Computed values

* OH/H-terminated AlN(10-10) (one OH per surface Al, one H per surface N), etch step *Al + *OH + HF(g) → *Al-F + H2O(g) (HF turning OH into H2O), 0.93 nm² cell: r2SCAN+rVV10 (remark: the surface is metastable, as it has a lower form) Al-F distance in the product between the atoms that were meant to bond 3.37 Å
* AlN:Cr (41.7 cat%), layered hexagonal structure with the layers fixed flat, stress-free, one quasi-random Al28Cr20N48 cell: DFT-LDA (remark: not checked against measurements; an electronic state is unsure) lattice parameter a 3.304 Å, unit-cell edge c 4.035 Å
* 4H-silicon carbide (P63mc), point defect Ni_i, 4H polytype, charge +1, spin 1/2, about Cs symmetry: HSE total carbon spin population 0.32 electrons, total nickel spin population 0.64 electrons, total silicon spin population 0.04 electrons
* gaseous VH3, name: vanadium trihydride: ωB97X-D3(BJ) harmonic frequency 1 of 6 (lowest to highest) 172 cm-1, harmonic frequency 2 of 6 (lowest to highest) 682 cm-1, harmonic frequency 3 of 6 (lowest to highest) 682 cm-1, harmonic frequency 4 of 6 (lowest to highest) 1736 cm-1, harmonic frequency 5 of 6 (lowest to highest) 1736 cm-1, harmonic frequency 6 of 6 (lowest to highest) 1800 cm-1
* atomic I adsorbed on Si-terminated CoSi2(111) precovered with 6.3 I per nm², 1.12 nm² cell: rev-vdW-DF2 net QTAIM charge on the adsorbate -0.29 e, adsorbate-induced work function change -0.10 eV, top harmonic vibrational frequency of the adsorbed species 118 cm-1
* amorphous phase of InGaZnO4 (3 K/ps quench), O atom (bonded to 1 In, 1 Ga and 2 Zn; 2.85 Å from the defect) at an O vacancy (charge 0; the missing O was bonded to 1 In, 1 Ga and 2 Zn; nearest metals Zn at 1.7 Å, Ga at 1.8 Å, Zn at 2.3 Å, In at 2.4 Å and Zn at 2.9 Å): r²SCAN (remark: not checked against measurements; a learned potential made the glass; with the core hole its sign may differ) initial-state O 1s core-level binding energy shift relative to the O average in the defect-free film 0.13 eV, initial-state ΔBE(O 1s) vs. the same atom without the defect 0.01 eV
* a-Ta2O5 slab with 4.7 surface OH per nm², reaction O-H* + Ru(EtCp)2 → O-Ru(EtCp)* + EtCpH (Ru(EtCp)2 = bis(ethylcyclopentadienyl)ruthenium) at a full inhibitor layer of acetic acid (bound by AcOH + OH* → C2H3O2* + H2O; 3.9 per nm²), less one molecule per cell,, 1.27 nm² cell: r2SCAN+rVV10 (remark: not checked against measurements; one patch of a glass that a learned potential made; other bonds change too; the slab has a lower form) ΔE_r for forming the adsorbed products from the non-interacting reactants 0.12 eV, E(separated products) − E(separated reactants) 1.39 eV
* W (110), bare, reaction Hf(MeCp)2Me2 → HfC13H15* + H* + H* + CH3* (in which further bonds part too; Hf(MeCp)2Me2 = dimethylbis(methylcyclopentadienyl)hafnium), 1.13 nm² cell, gas at 10 Pa: transition-state theory on r2SCAN+rVV10 (remark: this method missed its lab check on sticking probabilities; a higher saddle may lie on the way; crowded by its periodic images; other bonds change too; the adsorbed molecule has a nearly broken bond; with estimated vibrations) Arrhenius activation energy at 250 °C, relative to the adsorbed state 0.10 eV, log10 of the forward prefactor in s⁻¹ at 250 °C, with the adsorbed state as the initial state 13.4, log10 of the first-order rate constant for reaction of the adsorbed species, in s⁻¹, at 250 °C 12.4
* intermediate in the aqueous cleavage of the Si-N bond of Si(OH)3-NHSiH3 (a cluster model of silicon nitride) by water (helped by HF), 3 further explicit waters, etchant at 1 mol/L, associative path; at this point: adduct: ωB97M-V/SMD//B3LYP-D4 Wiberg bond index (WBI) for the Si-N bond to the departing group 0.42, central Si atomic charge (IAO) 1.86 e, IAO charge q(N) of the leaving atom -0.94 e
* Pt (111), bare, reaction SiMe2(NMe2)2 → SiMe2(NMe2)* + NMe2* (SiMe2(NMe2)2 = bis(dimethylamino)dimethylsilane), 1.07 nm² cell, gas at 10 Pa: transition-state theory on optB88-vdW//r2SCAN+rVV10 (remark: r2SCAN+rVV10 missed its lab check on sticking probabilities; its electronic state is in doubt; with estimated vibrations) log10 of the first-order rate constant for reaction of the adsorbed species, in s⁻¹, at 250 °C 3.1
* c-silicon, Al_Si-V_Si, net spin 0 μB at charge +1 and 1 μB at charge 0: HSE (remark: such values missed their lab check) photoluminescence linewidth at 0 K for recombination of a conduction-band electron with the defect in charge state +1 0.09 eV, full width at half maximum of the emission band at 0 K for hole capture at charge 0 0.06 eV
* single Cu adatom on free-standing monolayer h-BN with one B monovacancy under 2% biaxial tensile strain: HSE06+rVV10 on r2SCAN+rVV10 geometries (remark: not checked against measurements; leaving the opening costs more) activation energy for penetration of the sheet from the site where it lands 0.64 eV
* NbAu2 (P6/mmm), r2SCAN structure: r2SCAN with spin–orbit coupling + Boltzmann transport with a constant mean free path (remark: the same calculation in r2SCAN missed its lab check; the lattice has imaginary phonons at 295 K in one or more functionals; so anisotropic that a polycrystal's value can lie far from the mean) 1/(e·abs(mean R_H)) at 295 K 2.02 ×10²² cm⁻³, μ_H/λ at 295 K (mean free path λ in nm) 1.76 cm²/(V s)
* CF on hydroxylated monoclinic HfO2(-111) with 2.3 terminal and 2.3 bridging OH per nm², coverage 0.76 per nm², reacted: split into CO (with O from the surface, on Hf) and F (on Hf), 1 C-F bond opened: rev-vdW-DF2//r2SCAN+rVV10 (remark: not checked against measurements; other products may be lower) energy of reactive adsorption from the gas phase, negative for exothermic adsorption -3.82 eV
* β-Ga2O3 (C2/m), N on O's site, on the O site with 3 Ga neighbours at a mean 1.91 Å, net spin 1 μB at charge +2 and 0 μB at charge +1, in a metastable form at charge +1: r²SCAN (remark: from an extrapolated curve; such barriers missed their lab check, and real ones can be far lower) Marcus-theory energy barrier to electron capture, initial charge +2 0.01 eV
* Cu_6 cluster on 1L-WSe2, unreacted with the surface: r2SCAN+rVV10 (remark: this method missed its lab check) energy of the heaped or upright form less the flat-lying form -0.21 eV